## potassium lanthanum silicide KLaSi$_4$ (Pmmm), +3% isotropic strain within the (100) plane
PBE results
density of states N(E) averaged over approximately E$_F$ ± 0.2 eV: 0.416 states/eV per atom
average in-plane stress (tensile positive): 1.846 GPa

## Ni4SiGe3 (Pm)
PBE results
remark: doubtful: it includes the strain energy of another functional's geometry
formation energy from the elements: -0.3 eV atom⁻¹

## indium monoiodide (InI) (Pm$\bar{3}$m)
LDA results
G$_H$: 9.85 GPa
modulus of elasticity (Hill average): 26.39 GPa
c$_{11}$: 41.48 GPa
c$_{12}$: 20.53 GPa
c$_{44}$: 9.45 GPa

## L21 MnFe$_2$Si, uniaxial [111] strain of +2%
r²SCAN results
density of states N(E) averaged over approximately E$_F$ ± 0.2 eV: 0.912 states/eV per atom
mean Fermi velocity ⟨v$_F$⟩: 1.538 10⁵ m/s
spin polarization P close to the Fermi level: 99.25 %
largest on-site spin moment: 2.868 μ_B

## Mg2ZnCl6 (C2/m), +2% biaxial strain in the (001) plane
PBE+D3(BJ) results
remark: without LO-TO splitting
highest phonon wavenumber at q = 0 (without LO–TO splitting): 309 cm⁻¹

## Al$_3$SbAs$_2$ (P3m1), +2.25% shear, axes [11$\bar{2}$0] and [1$\bar{1}$00]
HSE06@PBE results
calculated E$_g$ (direct): 1.134 eV

## ordered Ge$_{0.5}$Si$_{0.5}$C (P3m1)
PBE results
mean atomic volume: 11 Å³ per atom

## TaNbS3Se (P3m1)
r²SCAN+D3(BJ) results
mean atomic volume: 20 Å³ per atom